Calculated properties

[HSE06] Hf4Se, (100)-oriented film, thickness ≈ 8 Å, Zr substituted for the outermost Hf: calculated bandgap energy = 0.0 eV
[HSE06] SrZnGa2Sn(100) in Imm2, No. 44, 8.9 Å thin film: calculated bandgap energy = 0.0 eV
[HSE06] MoTlOI4 in C2, sheet, 2 layers (remark: not the ground state): calculated bandgap energy = 1.2 eV
[HSE06] YbZn2As2(11-20) in P-3m1, No. 164, 8.3 Å thin film: calculated bandgap energy = 1.2 eV